Task: estimate the HSE06 result for a (100)-oriented surface of Ni<sub>6</sub>S<sub>2</sub>Si (I4mm) (6.9 Å thin film).
Answer: density of states within about 0.2 eV of the Fermi energy 0.427 states/eV per atom

Task: estimate the vdW-DF3-opt2 result for a nanosheet of ordered Zr<sub>0.5</sub>Ti<sub>0.5</sub>Te<sub>2</sub> (C2/m) (2-layer).
Answer: density of states within about 0.2 eV of the Fermi energy 0.343 states/eV per atom

Q: What does optB88-vdW give for the (10-10) surface of Mg3Y3Ir2Au (P-62m) (19.1 Å film)?
A: The density of states within about 0.2 eV of the Fermi energy is 0.606 states/eV per atom.

Q: What does PBEsol give for ZrTa2NbN4 (P4mm)?
A: The density of states within about 0.2 eV of the Fermi energy is 0.404 states/eV per atom, the Hill shear modulus is 151.0 GPa, the aggregate Young's modulus Y (VRH) is 392.3 GPa, the stiffness matrix element C11 is 535.0 GPa, the stiffness matrix element C12 is 313.3 GPa and the stiffness matrix element C13 is 157.8 GPa.

Q: What does HSE06 give for Pt3Cu2 (P-3m1)?
A: The density of states within about 0.2 eV of the Fermi energy is 0.480 states/eV per atom.

Q: What does PBEsol+SOC give for Mg3Pr (Fm-3m) (remark: doubtful)?
A: The density of states within about 0.2 eV of the Fermi energy is 1.827 states/eV per atom.

Task: estimate the HSE06 result for a (100)-oriented surface of Mg<sub>5</sub>Zn<sub>4</sub> (I4/mmm) (8.7 Å thin film) (remark: doubtful).
Answer: density of states within about 0.2 eV of the Fermi energy 0.406 states/eV per atom

Q: What does r2SCAN+rVV10 give for Ta5Ru (C2/m)?
A: The density of states within about 0.2 eV of the Fermi energy is 0.672 states/eV per atom.

Q: What does r²SCAN give for the (100) surface of La4HfAs5 (I4) (18.8 Å film) (remark: doubtful)?
A: The density of states within about 0.2 eV of the Fermi energy is 0.294 states/eV per atom.

Task: estimate the r2SCAN-L result for CuPd<sub>2</sub>Pt (Cmcm).
Answer: density of states within about 0.2 eV of the Fermi energy 1.522 states/eV per atom

Q: What does HSE06 give for a (010)-oriented surface of Rh<sub>5</sub>RuY<sub>6</sub> (Cmmm) (21.5 Å thin film)?
A: The density of states within about 0.2 eV of the Fermi energy is 0.420 states/eV per atom.

Q: What does optPBE-vdW give for the (010) surface of YbPd2Si (Pnma) (3.4 Å film) (remark: doubtful)?
A: The density of states within about 0.2 eV of the Fermi energy is 0.743 states/eV per atom.

Q: What does PBEsol give for a (101)-oriented surface of Nb<sub>2</sub>Pd (I4/mcm) (4.0 Å thin film)?
A: The density of states within about 0.2 eV of the Fermi energy is 0.933 states/eV per atom.

Task: estimate the r²SCAN result for a (110)-oriented surface of Co<sub>3</sub>CuPt<sub>4</sub> (P4/mmm) (3.8 Å thin film).
Answer: density of states within about 0.2 eV of the Fermi energy 0.890 states/eV per atom, spin polarization near the Fermi level -63.76 % and maximum local spin moment 2.313 μB

Q: What does r²SCAN give for a (101)-oriented surface of Al<sub>3</sub>Nb<sub>5</sub> (I4/mcm) (4.5 Å thin film)?
A: The density of states within about 0.2 eV of the Fermi energy is 0.664 states/eV per atom.

Task: estimate the r2SCAN+D3(BJ)-ATM+SOC result for BaGaSbF (P4/nmm).
Answer: density of states within about 0.2 eV of the Fermi energy 0.177 states/eV per atom